Computed values

Calculations on the reaction Si-Si + NH3 → Si-NH2 + H-Si of one molecule with one Si-Si bond in silicon-rich hydrogenated amorphous silicon nitride (SiN:H) with 13% H (modelled as Si52N56H16) (at one 2.34 Å bond picked as typical, with the attacked Si bonded to 3 N and 1 Si, and the leaving Si to 2 N and 2 Si at angles of 98°, 118° and 121° to the bond) with r²SCAN+rVV10 (remark: the glass is a bond-switching model; other bonds change too) yield a zero-point correction to the energy of the molecule beside the bond before it reacts (relative to the free gas and the empty glass) of 0.14 eV and a zero-point correction to the reaction energy (from the free gas and the empty glass) of 0.07 eV.